amorphous HfO2 with 6.7 OH per nm², carrying the product of MoF6 → MoF5* + F* (with one of the surface's O pulled off it and onto the Mo in the product's settled form), H2 adsorbed, 1.19 nm² cell by transition-state theory on optB88-vdW//r²SCAN+rVV10 (remark: not checked against measurements; one patch of a glass that a learned potential made; the precursor's own reaction is doubtful) → log10[k$_{des}$,mol (s⁻¹)] at 250 °C 13.0, log10[k$_{des}$,mol (s⁻¹)] at 350 °C 13.0, log10[k$_{des}$,mol (s⁻¹)] at 450 °C 12.9
OH-terminated amorphous TiO$_{2}$ (4.1 OH nm⁻²), tetrakis(dimethylamido)titanium adsorbed on a full inhibitor layer of (dimethylamino)trimethylsilane (bound by SiMe3(NMe2) + H* → SiC3H9* + C2H7N; 3.4 per nm²), 1.46 nm² supercell by transition-state theory on r²SCAN+rVV10 (remark: not checked against measurements; one patch of a glass that a learned potential made; with estimated vibrations) → log10[k$_{des}$,mol (s⁻¹)] at 150 °C 12.7
OH-terminated amorphous SiO$_{2}$ (4.1 OH nm⁻²), bis(2,4-dimethylpentadienyl)ruthenium adsorbed on a full inhibitor layer of bis(dimethylamino)dimethylsilane (bound by SiMe2(NMe2)2 + H* → SiC4H12N* + C2H7N; 2.1 per nm²), less one molecule per cell,, 1.45 nm² supercell by transition-state theory on rev-vdW-DF2//r²SCAN+rVV10 (remark: not checked against measurements; one patch of a glass that a learned potential made; the reference layer relaxed to a lower form; the slab has a lower form; with estimated vibrations) → log10[k$_{des}$,mol (s⁻¹)] at 150 °C 11.8
clean (110) facet of W, Mo(CO)6 adsorbed on a full inhibitor layer of isopropanol (bound by iPrOH → C3H7O* + ½ H2; 4.0 per nm²), 1.48 nm² supercell by transition-state theory on r²SCAN+rVV10 (remark: not checked against measurements; it binds more strongly between the inhibitors; with estimated vibrations) → log10[k$_{des}$,mol (s⁻¹)] at 150 °C 12.3
OH-terminated amorphous Al$_{2}$O$_{3}$ (7.2 OH nm⁻²), tetrakis(dimethylamido)hafnium adsorbed on a full inhibitor layer of acetic acid (bound by AcOH + OH* → C2H3O2* + H2O; 5.4 per nm²), less one molecule per cell,, 1.11 nm² supercell by transition-state theory on optB88-vdW//r²SCAN+rVV10 (remark: not checked against measurements; one patch of a glass that a learned potential made; the reference layer relaxed to a lower form; the slab has a lower form; with estimated vibrations) → log10[k$_{des}$,mol (s⁻¹)] at 150 °C 9.6, log10[k$_{des}$,mol (s⁻¹)] at 250 °C 12.1
clean (111) facet of Cu, HfCl4 adsorbed on a full inhibitor layer of butylamine (bound by BuNH2 → C4H10N* + ½ H2; 6.1 per nm²), less one molecule per cell,, 1.48 nm² supercell by transition-state theory on rev-vdW-DF2//r²SCAN+rVV10 (remark: not checked against measurements; the adsorbed precursor has a lower state, perhaps behind a barrier; with estimated vibrations) → log10[k$_{des}$,mol (s⁻¹)] at 150 °C 12.7
clean (110) facet of Mo, bis(ethylcyclopentadienyl)ruthenium adsorbed on a full inhibitor layer of butanal (bound by butanal → C4H7O* + ½ H2; 5.9 per nm²), less one molecule per cell,, 1.54 nm² supercell by transition-state theory on rev-vdW-DF2//r²SCAN+rVV10 (remark: not checked against measurements; with estimated vibrations) → log10[k$_{des}$,mol (s⁻¹)] at 150 °C 12.3
Si(100) (2×1) reconstructed surface with every dimer atom capped by one H, SnCl4 adsorbed, 1.18 nm² supercell by transition-state theory on optB88-vdW//r²SCAN+rVV10 (remark: not checked against measurements) → log10[k$_{des}$,mol (s⁻¹)] at 150 °C 11.3, log10[k$_{des}$,mol (s⁻¹)] at 250 °C 12.2, log10[k$_{des}$,mol (s⁻¹)] at 350 °C 12.8